{"compound": "Li2FeSiO4", "space_group": "P21/c", "system": "at 300 K", "method": "r2SCAN+U", "lattice thermal conductivity (kL) [W/(m K)]": 8.9, "kL (no isotope scattering) [W/(m K)]": 8.9, "lattice contribution to the thermal conductivity with 100 nm grains [W/(m K)]": 5.0, "phonon thermal diffusivity Dph [mm²/s]": 3.3, "isochoric heat capacity Cv [MJ/(m³ K)]": 2.72, "anharmonic phonon line width in % of frequency (heat-capacity-weighted average)": 1.5}
{"compound": "F5 Mg1 Rh1", "space_group": "C2/c", "method": "DFT (r2SCAN)", "remark": "has imaginary modes", "electronic dielectric constant": 2.76, "index of refraction": 1.66, "double refraction": 0.322, "reflectance R (hν < Eg)": 0.062, "optical polarizability [Å³ per formula unit]": 7.94, "highest infrared-active longitudinal optical mode frequency [cm-1]": 660}
{"compound": "B4 O7 Sr1", "space_group": "Pmn2_1", "method": "DFT (r2SCAN)", "first moment of the normalized strontium partial phonon density of states [cm-1]": 131, "first moment of the normalized boron partial phonon density of states [cm-1]": 847, "first moment of the normalized oxygen partial phonon density of states [cm-1]": 603}
{"compound": "BiGa2Al(BO3)4", "space_group": "C2", "system": "at 600 K", "method": "DFT (r2SCAN)", "percentage ratio of third-order to harmonic forces under classical thermal sampling": 17, "percent of heat-carrying phonon scattering due to four-phonon processes": 11, "coherences' conductivity κC as a percentage of total lattice thermal conductivity": 24}
{"compound": "B2 Ba1 O6 Zn2", "space_group": "P-1", "method": "hybrid DFT (HSE06)", "electronic dielectric constant": 2.80, "index of refraction": 1.67, "double refraction": 0.099, "reflectance R (hν < Eg)": 0.064, "optical polarizability [Å³ per formula unit]": 13.2}
{"compound": "Bi2 Ir2 Nb1 Sc1", "space_group": "Pmn2_1", "method": "DFT (r2SCAN)", "remark": "without LO-TO splitting", "maximum zone-center phonon frequency (no LO-TO splitting) [cm-1]": 244}
{"compound": "Cu2HfSe3", "space_group": "C2/m", "system": "electrons", "method": "HSE06 + spin-orbit coupling", "S (600 K, doping 1e+18 cm⁻³) [μV/K]": -587, "S (600 K, doping 1e+19 cm⁻³) [μV/K]": -390, "S (600 K, doping 1e+20 cm⁻³) [μV/K]": -202, "S (600 K, doping 1e+21 cm⁻³) [μV/K]": -44}
{"compound": "Ba1 P2 Si2", "space_group": "P4_2mc", "method": "DFT (r2SCAN)", "E above hull [meV atom⁻¹]": 0.0, "atomization energy per atom [eV per atom]": 4.34, "ρ [g/cc]": 3.61}
{"compound": "B1 O2 Rb1", "space_group": "R-3c", "system": "electron carriers", "method": "r2SCAN + spin-orbit coupling", "S (900 K, doping 1e+18 cm⁻³) [μV/K]": -559, "S (900 K, doping 1e+19 cm⁻³) [μV/K]": -362, "S (900 K, doping 1e+20 cm⁻³) [μV/K]": -176}
{"compound": "layered perovskite K2MgF4", "method": "DFT (r2SCAN)", "band center of the strongest IR absorption [cm-1]": 495, "band strength A of the most intense IR absorption [km/mol]": 341, "infrared intensity sum [km/mol]": 1372, "highest infrared-active longitudinal optical mode frequency [cm-1]": 552}
{"compound": "β-CaB4O7", "method": "DFT (r2SCAN)", "remark": "signs depend on the cell's orientation", "piezoelectric strain tensor component d15 [pC/N]": -6.0, "piezoelectric strain tensor component d24 [pC/N]": -4.4, "piezoelectric strain tensor component d31 [pC/N]": -3.2, "piezoelectric strain tensor component d32 [pC/N]": -1.6, "piezoelectric strain tensor component d33 [pC/N]": -1.2}
{"compound": "Rb3ScF6", "space_group": "Fm-3m", "system": "holes", "method": "r2SCAN + spin-orbit coupling", "remark": "The holes are so heavy that they may hop rather than move in bands, which the calculation assumes", "S (900 K, doping 1e+18 cm⁻³) [μV/K]": 971, "S (900 K, doping 1e+19 cm⁻³) [μV/K]": 773, "S (900 K, doping 1e+20 cm⁻³) [μV/K]": 574, "S (900 K, doping 1e+21 cm⁻³) [μV/K]": 376}